Computed values

Cr-Ni compound Cr₃Ni (Pm3̄n, No. 223), Au at the Ni position, substitution level 1/8 by DFT-PBEsol => substitution energy 1.1 eV
Ca-Mg-Ga compound CaMgGa₂ (P4/mmm, No. 123), Ag at the Mg position, substitution level 1/8 by DFT-PBEsol => density of states within about 0.4 eV of the Fermi level 0.339 states/eV per atom